compound; space group; case; theory; remark; result
CH adsorbed on Si/Ti-terminated C54-TiSi2(131) (axes a < b < c); -; -; optB88-vdW//rev-vdW-DF2; the same calculation in rev-vdW-DF2 missed its lab check; formation energy ΔE_f with respect to gaseous CH4 and H2 0.72 eV
diamond cubic Si; -; platinum-sodium pair (Pt_Si–Na_i), total magnetization (μB): 0 for q = +1, 1 for q = 0; r²SCAN; "the spin is unsure; such values missed their lab check"; "ΔE_rel at q = +1, initial geometry q = 0 0.13 eV; Huang–Rhys factor in charge state +1, starting from the geometry of charge state 0 6.8; effective phonon frequency ħΩ for charge state +1 in the +1/0 configuration coordinate diagram 19 meV; ΔE_rel at q = 0, initial geometry q = +1 0.11 eV; Huang–Rhys factor in charge state 0, starting from the geometry of charge state +1 8.6; effective phonon frequency ħΩ for charge state 0 in the +1/0 configuration coordinate diagram 13 meV"
reaction CH4* → CH3* + H* on Al/Ni-terminated NiAl(110) precovered with 8.5 CH3 per nm²; -; in-plane cell area 0.94 nm²; harmonic transition-state theory on RPBE//rev-vdW-DF2; the barrier may be too high, as the path starts above the reactants' lowest state; "decadic logarithm of the forward rate coefficient in s⁻¹ at 200 °C -22.1; decadic logarithm of the forward rate coefficient in s⁻¹ at 300 °C -16.6; decadic logarithm of the forward rate coefficient in s⁻¹ at 400 °C -12.7; log₁₀(k_−1/s⁻¹), reverse step, per site with θ = 1 for each reacting adsorbate, T = 300 °C 6.5; log10 of the unblocked reaction probability per gas-surface encounter at 300 °C (no blocking by the layer) -29.9"
amorphous InGaZnO4 of low density (5.53 g/cm³); -; "In atom (neighbours O at 2.10, 2.12, 2.16, 2.20 and 2.25 Å; nearest metal Ga at 2.95 Å; 2.52 Å from the defect) at an O vacancy (charge +1; the missing O was bonded to 2 In and 1 Ga; nearest metals Ga at 1.9 Å, In at 1.9 Å, In at 2.5 Å, Zn at 3.2 Å and In at 3.5 Å)"; LAK on r2SCAN geometries; "not checked against measurements; a learned potential made the glass; the isotropic part lacks core polarization; this form is never the stable one in HSE06"; "isotropic hyperfine parameter a for In-115 20.6 MHz; smallest-magnitude eigenvalue of the In-115 hyperfine matrix 18.5 MHz; second-strongest principal hyperfine coupling to the indium-115 nucleus 19.2 MHz; ¹¹⁵In A-tensor principal value (largest by absolute value) 24.1 MHz"
Si2H6* dissociation to 2 SiH3* on Mo(110) pre-covered with 7.1 F atoms/nm²; -; in-plane cell area 1.12 nm²; harmonic transition-state theory on optB88-vdW//rev-vdW-DF2; "the same calculation in rev-vdW-DF2 missed its lab check on clean surfaces' barriers; the layer rearranges into a higher form than its reference, and a lower one may exist; further bonds break past the saddle"; log10 of the unblocked reaction probability per gas-surface encounter at 300 °C (no blocking by the layer) 0.0
Al7BN8; #8; interstitial arsenic atom (As_i), ordered alloy; HSE06; "a lower state may be missing; a charge may not be stable; a further charge may be stable; the carriers may be the host's own; this method missed its lab check"; minimum stable charge state -3 e
production of O2CH⁻ plus Mn(O2CH) by dissociative attachment of a free electron to vapor-phase Mn(O2CH)2; -; -; ωB97M-V//ωB97X-D3(BJ); not checked against measurements; 0 K thermochemical limit for the reaction 1.54 eV
a single Ir adatom at an A step (with a square microfacet), with In in every second site of its edge, of Ir(111); -; -; r2SCAN+rVV10; "this method missed its lab check on metal adatoms; the added element's arrangement is assumed; one such structure, met by chance"; adsorption energy from the free atom, once it has entered or rearranged the surface -7.942 eV
(0001)-oriented wurtzite AlN between shorted (111)-oriented silver electrodes; -; single-domain film of 8 cation layers, abrupt interfaces, fcc-Ag coherently strained to the film; HSE06 band edges on the r2SCAN+rVV10 line-up; "this method missed its lab check; the electrode is strained by up to 5.3%; an electrode reconstructed"; "electron Schottky barrier height with polarization pointing away from the interface 3.93 eV; electron injection barrier at the electrode to which the polarization points 2.65 eV; φ_Bp at the interface where P points from the electrode into the film 1.71 eV; p-type Schottky barrier with polarisation pointing towards the interface 2.99 eV"
gas-phase dissociation TiF4(py) → TiF3(py) + F; -; py: pyridine; PBE0-D3(BJ)//ωB97X-D3(BJ); not checked against measurements; bond strength (BDE, 0 K) 5.19 eV
polar orthorhombic Hf0.5Zr0.5O2 (space group Pca2_1) with 12.5% of the cations replaced by Al and 12.5% by Ta; -; 0 GPa, one Hf12Zr12Al4Ta4O64 quasirandom supercell, spatially uniform +P to −P switching, cross-plane oxygen motion through Pbcm; r2SCAN+rVV10; "this method missed its lab check; real films switch at far lower fields"; "intrinsic coercive field for forward switching, from the steepest slope of the energy path 17.4 MV/cm; theoretical intrinsic coercivity from the steepest slope of the polarization-reversal path, backward 18.2 MV/cm"
amorphous 3:2:1 indium-gallium-zinc oxide; -; "O atom (bonded to 2 Ga and 1 Zn; 2.88 Å from the defect) at an O vacancy holding one H (charge -1; as H on metal; the missing O was bonded to 3 In and 1 Ga; nearest metals Ga at 2.0 Å, In at 2.3 Å, In at 2.3 Å, In at 2.8 Å and Zn at 3.5 Å)"; HSE06 on r2SCAN geometries; "such values missed their lab check; a learned potential made the glass; it may ionize in a larger cell; metals trap two of the electrons, and in HSE06 such forms are almost never as stable as charge +1; includes a lasting rearrangement of the glass; the sign means little, as η is near 1"; C_Q(¹⁷O) 3.68 MHz
amorphous ternary oxide containing indium and zinc in a mole ratio of 1 to 3; -; In atom (bonded to 5 O at 2.03 to 2.35 Å), pristine, quenched model 4; LAK on r2SCAN geometries; "such values missed their lab check, which had only other elements; a learned potential made the glass"; ¹¹⁵In C_Q 283 MHz
bixbyite In2O3; -; hafnium-oxygen pair (Hf_In–O_i), q = +1, 6-fold coordinated In site, host In–O bond lengths 2.13–2.23 Å; r²SCAN; such values missed their lab check; "initial-state chemical shift of the oxygen 1s binding energy for one atom 3.1 Å from the centre of the defect, referenced to the perfect lattice 0.43 eV; initial-state chemical shift of the oxygen 1s binding energy for one atom 3.5 Å from the centre of the defect, referenced to the perfect lattice 0.38 eV; O 1s ΔBE (initial state, defective minus perfect crystal, 2-atom average at 3.6 Å from the defect center) 0.27 eV; initial-state chemical shift of the oxygen 1s binding energy for one atom 4.0 Å from the centre of the defect, referenced to the perfect lattice 0.52 eV; initial-state chemical shift of the oxygen 1s binding energy for one atom 5.2 Å from the centre of the defect, referenced to the perfect lattice 0.44 eV"
polar Pca2₁ phase of ZrO2 with 6.25 cat.% Ce; -; unstressed, a single quasi-random Zr30Ce2O64 supercell, uniform P reversal in which polar and spacer layers trade places; HSE06 on r2SCAN+rVV10 geometries; -; computed band gap (at the transition state) 4.1 eV
amorphous ternary oxide containing indium and zinc in a mole ratio of 5 to 1; -; "O atom (bonded to 3 In and 1 Zn; 2.91 Å from the defect) at an O vacancy holding one H (charge +1; as H on metal; the missing O was bonded to 4 In; nearest metals In at 2.2 Å, In at 2.3 Å, In at 2.5 Å, In at 2.7 Å and Zn at 2.9 Å)"; r²SCAN; "such values missed their lab check; a learned potential made the glass"; "C_Q(¹⁷O) 5.11 MHz; asymmetry parameter η of the electric field gradient tensor 0.21"